Q: What does r2SCAN give for TiRu₂OsAl₂ (P3̄m1, #164)?
A: The density is 9.95 g/cm³, the energy above the lowest-energy combination of other phases is 19 meV atom⁻¹, the cohesion energy is 6.16 eV per atom and the total density of states (TDOS) at EF is 0.70 per eV per atom.